Simulation summary

Within one-shot HSE06 on r²SCAN+rVV10 orbitals and geometries, a free-standing (010) film of 6 cation layers cut from polar orthorhombic (Pca21) ZrO2 (polar axis c, at +1.5% biaxial strain, bare) (remark: not checked against measurements; it may have no barrier to the lower form; only metastable) is found to have a surface energy per unit area (mean of both faces, relative to the equally strained crystal) of 1.67 J/m^2 and an energy with respect to strain-free monoclinic bulk (P21/c) of 563.5 meV per cation.
a slab model of the monoclinic Hf0.5Zr0.5O2 (111) surface (P21/c, free-standing, 5 cation layers) (interleaved Hf and Zr planes, top and bottom surfaces each with 3 HCl adsorbed per 49 Å² cell) was studied in r²SCAN+rVV10 (remark: not checked against measurements), where its surface energy per unit area (mean of both faces, relative to the crystal and free HCl at 0 K) equals 0.08 J/m^2, its E_form from bulk monoclinic P21/c and free molecular HCl at 0 K equals 25.4 meV per cation and its ΔE per adsorbed HCl with respect to the clean film (negative when adsorption is favored) equals -1.590 eV.
Within r²SCAN on r²SCAN+rVV10 geometries, a freestanding (101)-oriented tetragonal HfO2 (P42/nmc) thin film with a thickness of 5 cation layers (indexed in a 3.6 × 3.6 × 5.2 Å basis, double-sided H2O adsorption, 4 per side per 45 Å² cell) (remark: the same calculation in r2SCAN+rVV10 missed its lab check; it may have no barrier to the lower form; only metastable) is found to have a surface energy per unit area (mean of both faces, relative to the crystal and free H2O at 0 K) of -0.38 J/m^2 and a ΔE per adsorbed H2O with respect to the clean film (negative when adsorption is favored) of -1.179 eV.
Within one-shot HSE06 on r²SCAN+rVV10 orbitals and geometries, a free-standing (11-20) film of 5 cation layers cut from α (corundum, R-3c) Al2O3 (indexed on a 4.8 × 4.8 × 13.0 Å cell, bare) (remark: not checked against measurements) is found to have a surface energy per unit area (mean of both faces) of 2.13 J/m^2 and an energy relative to the bulk α (corundum, R-3c) phase of 471.7 meV per cation.
Within r²SCAN+rVV10//rev-vdW-DF2, RhSi(001) [Pnma, #62] (outer planes as cut: Si/Rh/Rh/Si at depths of 0.0/0.9/1.5/2.5 Å, axes: 5.6 × 3.1 × 6.4 Å) (remark: not checked against measurements) is found to have a surface energy per unit area of 2.52 J/m^2.